Simulation summary

Task: estimate the r²SCAN result for cubic TiN (titanium nitride) [Fm-3m, no. 225] (isotropic in-plane tensile strain, (110) orientation, out-of-plane lattice spacing optimized) (remark: run without spin, though a magnetic state lies lower at the highest stress; past the first instability in r2SCAN).
Answer: volume change (at 8% biaxial strain) 12.2 %

Task: estimate the r²SCAN result for RuSi [Pm-3m] (in hydrostatic tension) (remark: past the first instability in r2SCAN).
Answer: volume change (at 18% mean linear strain) 64.3 %

Q: What does r²SCAN give for cubic CdTe (cadmium telluride) [F-43m, no. 216] ((111)[-1-12] shear loading, all other σ$_{ij}$ = 0)?
A: The volume change (at 21% shear strain) is -1.2 % and the volume change (at 24.5% shear strain) is -1.6 %.

Q: What does r²SCAN give for hexagonal Ti$_{5}$Si$_{3}$ (pentatitanium trisilicide) [P6$_{3}$/mcm, no. 193] (Mn$_{5}$Si$_{3}$-type, (01-10)[2-1-10] shear, other stress components relaxed) (remark: run without spin, though a magnetic state lies lower at the highest stress)?
A: The volume change (at 21% shear strain) is 2.0 %, the volume change (at 24.5% shear strain) is 2.7 %, the volume change (at 28% shear strain) is 3.7 % and the volume change (at 29.8% shear strain) is 4.4 %.

Q: What does r²SCAN give for an ordered alloy with Cd on 1 of 8 In sites in InP (indium phosphide) [F-43m, no. 216] (cell formula In$_{7}$CdP$_{8}$, SG F-43m, charge 0, tensile axis [111], other σ$_{ij}$ = 0)?
A: The volume change (at 1% tensile strain) is 0.4 %, the volume change (at 2.5% tensile strain) is 1.1 %, the volume change (at 5% tensile strain) is 2.3 %, the volume change (at 7.5% tensile strain) is 3.6 %, the volume change (at 10% tensile strain) is 5.2 % and the volume change (at 12.5% tensile strain) is 7.0 %.

Q: What does r²SCAN give for hexagonal CdSe (cadmium selenide) [P6$_{3}$mc, no. 186] (wurtzite, uniaxial tension along [10-10], all other stress components relaxed)?
A: The volume change (at 15% tensile strain) is 3.5 %, the volume change (at 17.5% tensile strain) is 4.2 %, the volume change (at 19.3% tensile strain) is 5.1 %, the volume change (at 20% tensile strain) is 5.5 %, the volume change (at 20.6% tensile strain) is 5.8 % and the volume change (at 21.2% tensile strain) is 6.8 %.

Task: estimate the r²SCAN result for an ordered alloy with Ir on 1 of 16 Mo sites in Mo (molybdenum) [Im-3m, no. 229] (neutral Mo$_{15}$Ir supercell, space group Pm-3m, uniaxial tension along [100], transverse stresses relaxed).
Answer: volume change (at 1% tensile strain) 0.4 %, volume change (at 2.5% tensile strain) 1.1 %, volume change (at 5% tensile strain) 2.2 %, volume change (at 7.5% tensile strain) 3.2 %, volume change (at 10% tensile strain) 3.9 % and volume change (at 11.2% tensile strain) 4.2 %

Task: estimate the r²SCAN result for GaSb [F-43m] (under a constant hydrostatic tension of 2 GPa, in tension along [100], other stresses relaxed, stress and strain counted from the hydrostatic state).
Answer: volume change (at 15% tensile strain) 9.2 %, volume change (at 17.5% tensile strain) 11.0 %, volume change (at 20% tensile strain) 12.9 %, volume change (at 22.5% tensile strain) 14.6 %, volume change (at 25% tensile strain) 16.2 % and volume change (at 27.5% tensile strain) 17.8 %